Simulation summary

an O vacancy in amorphous InGaZnO4 (cooled at 3 K/ps) (168-atom sample no. 1) was studied in HSE06 (relaxed in HSE06) (remark: a learned potential made the glass; not checked against measurements; the RPA puts such levels lower in energy; corrected for the glass's own relaxation), where its defect level +2/0 below EC (positive = below the CBM), with each charge state at its minimum-energy site equals -0.21 eV. Within optB88-vdW//rev-vdW-DF2, the reaction Co(acac)2* + H* → Co(acac)* + Hacac* on Si-terminated CoSi2(111) (Hacac: acetylacetone (enol), acac: acetylacetonate) (remark: the same calculation in rev-vdW-DF2 missed its lab check; a lower path, on which other bonds change too, may exist; only an estimate, as no saddle converged) is found to have an activation energy relative to the separately adsorbed reactants of 0.95 eV. Within HSE06 on r2SCAN geometries, a Zn atom (bonded to 4 O; 3.96 Å from the defect) at an O vacancy holding two H (charge +2; as one H on metal and a hydroxyl; the missing O was bonded to 1 In and 3 Zn; nearest metals Zn at 1.9 Å, Zn at 2.2 Å, In at 2.3 Å, Zn at 2.8 Å and Zn at 3.1 Å) in amorphous In-Zn oxide (In:Zn = 1:5) (remark: such values missed their lab check; a learned potential made the glass) is found to have a ⁶⁷Zn quadrupole coupling constant (C_Q) of 23.7 MHz. the reaction cod* → cyclo[CH2CH2CHCHCH2CHCHCH]* + H* on Rh(111) (cod: 1,5-cyclooctadiene) was studied in harmonic transition-state theory on rev-vdW-DF2 (remark: this method missed its lab check on barriers), where its lg(k_fwd/s⁻¹) at 200 °C equals 11.5, its lg(k_fwd/s⁻¹) at 300 °C equals 11.7, its lg(k_fwd/s⁻¹) at 400 °C equals 11.9, its log10 of the reverse rate constant in s⁻¹ at 300 °C, per site at unit coverages equals 5.2 and its log10 of the probability of reaction per surface impingement from the gas at 300 °C equals 0.0. Within transition-state theory on optB88-vdW//r2SCAN+rVV10, the reaction Ru(EtCp)(dmpd) → Ru(EtCp)* + dmpd* (Ru(EtCp)(dmpd) = (2,4-dimethylpentadienyl)(ethylcyclopentadienyl)ruthenium) at a full inhibitor layer of butanal (bound by butanal → C4H7O* + ½ H2; 5.6 per nm²) on pristine (100) surface of TiN (1.78 nm² slab cell, gas phase at 10 Pa) (remark: not checked against measurements; a surface atom is drawn up, over an unknown barrier; from a constrained structure, not a true saddle; the final products' energy is unknown; the inhibitors move aside, over an unknown barrier; with estimated vibrations) is found to have a log10 of the site-normalized net reaction rate in s⁻¹ at 150 °C, with competing channels neglected of -81.5, a log10 of the site-normalized net reaction rate in s⁻¹ at 250 °C, with competing channels neglected of -66.2 and a log10 of the site-normalized net reaction rate in s⁻¹ at 350 °C, with competing channels neglected of -55.8. The reaction P=O + H2O → P(OH)-OH of one molecule with one P=O bond in B- and P-doped silica glass with B:P:Si = 3:2:14 (simulated as Si28B6P4O75) (at one 1.45 Å bond picked for a low transition state, with the attacked P bonded to 4 O, and the double bond's O to 1 P, before the molecule comes) was studied in r2SCAN+rVV10 (remark: the glass is a bond-switching model), where its q_Bader(attacked P) equals 3.77 e and its Bader charge on the O atom of the double bond equals -1.47 e. Within harmonic transition-state theory on optB88-vdW//rev-vdW-DF2, CH3CH2CH2* → CH3CHCH2* + H* on Mo(110) (remark: the same calculation in rev-vdW-DF2 missed its lab check on barriers) is found to have a lg(k_fwd/s⁻¹) at 200 °C of 11.0, a lg(k_fwd/s⁻¹) at 300 °C of 11.4, a lg(k_fwd/s⁻¹) at 400 °C of 11.6 and a log10 of the reverse rate constant in s⁻¹ at 300 °C, per site at unit coverages of 6.4. Within PBEsol + a Boltzmann size-effect model, LuPdAl (space group #189) (monocrystalline with (10-11) top facet, current flow in the plane of that facet and normal to [-12-10], zero surface specularity) (remark: not checked against measurements; its bulk resistivity comes from a calculation that missed its lab check; the lattice has imaginary phonons at 295 K in one or more functionals) is found to have a film resistivity ρ at t = 5 nm, T = 295 K of 53.2 uOhm cm, a film resistivity ρ at t = 10 nm, T = 295 K of 42.2 uOhm cm and a film resistivity ρ at t = 20 nm, T = 295 K of 37.0 uOhm cm. Within rev-vdW-DF2, HfCl3 adsorbed on HfN(100) exposing both Hf and N atoms (remark: this method missed its lab check on binding energies) is found to have a harmonic free energy of adsorption at 10 Pa and 200 °C of -2.60 eV, a harmonic free energy of adsorption at 10 Pa and 300 °C of -2.31 eV and a harmonic free energy of adsorption at 10 Pa and 400 °C of -2.02 eV. Within HSE06 on r2SCAN geometries, an O atom (bonded to 3 Ga; 2.09 Å from the defect) at an O vacancy holding one H (charge -1; as H on metal; the missing O was bonded to 1 Ga and 3 Zn; nearest metals Ga at 1.6 Å, Zn at 1.6 Å, Ga at 2.0 Å, Ga at 3.2 Å and Ga at 3.3 Å) in amorphous In-Ga-Zn-O (In:Ga:Zn = 1:3:2) (remark: such values missed their lab check; a learned potential made the glass; it may ionize in a larger cell; metals trap two of the electrons, and in HSE06 such forms are almost never as stable as charge +1) is found to have a ¹⁷O NMR quadrupolar coupling parameter C_Q of 5.24 MHz. Within r2SCAN+rVV10, wurtzite AlN with Ca on 25% of the cation sites and Si on 25% of the cation sites (stress-free, one quasi-random Al24Ca12Si12N48 cell, uniform polarization reversal through the layered hexagonal structure) is found to have a volume per cation site at the transition state of 22.40 Å^3, a c/a ratio at the transition state of 1.310 and a calculated electronic band gap (at the transition state) of 2.34 eV. A surface O atom (bonded to H and 2 Zr; 0.3 Å below the surface's top heavy atom; one of 3 alike) of hydroxyl-covered monoclinic ZrO2(-111) with a bridging OH density of 4.5 × 10¹⁴ cm⁻² was studied in r2SCAN ΔSCF on r2SCAN+rVV10 geometries (remark: its lab check passed, but had no case like this), where its O 1s core-electron binding energy (CEBE) relative to vacuum after calibration to a single measured line equals 536.22 eV, its O 1s CLS relative to the substrate component equals 1.56 eV, its initial-state contribution to the substrate-referenced oxygen 1s binding-energy shift equals 0.45 eV and its final-state term of ΔEB(O 1s) relative to the substrate peak equals 1.11 eV.